DFT results

When monoclinic ZrTi3Si4O16 in C2, no. 5 is calculated with HSE06 (remark: doubtful: it includes the strain energy of another functional's geometry), the energy of mixing from ZrSiO4 and TiSiO4 in the I41/a structure is 14.16 meV/atom.